DFT results

Crystal  Space group  Case  Functional  Remark  Magnetization M [μB per atom]
Fe2P2O7  C2/m, no. 12  (010)-oriented surface, 4.0 Å thick  HLE16  -  0.73
Co  -  (0001)-cut slab, about 15 Å thick, with iron in place of the outermost cobalt  DFT (PBEsol)  -  1.77
Li2UN2  P-3m1, no. 164  (11-20)-oriented surface, 6.9 Å thick  DFT-LDA  -  0.33
RuNiCu  Imm2, no. 44  (010)-oriented surface, 7.2 Å thick  DFT (PBEsol)  -  0.38
Pd2Ni6N  -  (111)-cut slab, thickness ≈ 8 Å, indices referred to the ordered cell, Cu substituted for the outermost Ni  HSEsol  -  0.30
Fe4CoAl  -  (110)-cut slab, about 8 Å thick, with gallium in place of the outermost aluminum  AM05  -  1.83
Cr3MoFe16Rh4  P-43m, no. 215  -  DFT (PBEsol)  doubtful  0.92
NiC2N2S2  C2/m, no. 12  -  mBJ  -  0.29
PtNiO2  R-3m  (11-20) surface, 5.7 Å film  r2SCAN meta-GGA  not the ground state  0.23
Sb2CrS6  C2/m, no. 12  -  rVV10  -  0.25
FeRhPd  P4/nmm, no. 129  (110)-oriented surface, 5.7 Å thick  HSE06 hybrid DFT  -  1.61
perovskite LaNiO3  R-3c, no. 167  (11-20)-oriented surface, 5.4 Å thick  DFT (PBEsol)  -  0.21
CoPtNiAl  R3m  (11-20) surface, 6.7 Å film  r2SCAN meta-GGA  -  0.64
Cs2KMoCl6  Fm-3m  -  revTPSS  -  0.30
DyTiGe  -  (001)-cut slab, with a thickness of about 8 Å  DFT (PBEsol)  -  1.69
LaVNiP2  I-4m2, no. 119  (100)-oriented surface, 3.8 Å thick  r2SCAN+rVV10  -  0.40
CoCuAl  P21/m  (100) surface, 15.4 Å film  PBEsol+SOC  -  0.45
Fe2CuAl3  P4/mmm, no. 123  (110)-oriented surface, 6.1 Å thick  HSE06 hybrid DFT  -  0.83
VMn2Co  Fm-3m, no. 225  (110)-oriented surface, 4.0 Å thick  r2SCAN meta-GGA  doubtful  1.53
FeCo2Pt  I-4m2, no. 119  (100)-oriented surface, 5.4 Å thick  BEEF-vdW  -  1.79
Ba2VO4  I4/mmm  (001) surface, 13.3 Å film  DFT-LDA  -  0.10
Hf3Mn2Ir  P4/mmm, no. 123  -  DFT (PBEsol)  -  0.09
B19 TiAu  -  (100)-oriented surface, 18.4 Å thick  HSE06 hybrid DFT  -  0.72
Co2Ge3O8  C2/m, no. 12  (100)-oriented surface, 4.8 Å thick  DFT (PBEsol)  -  0.46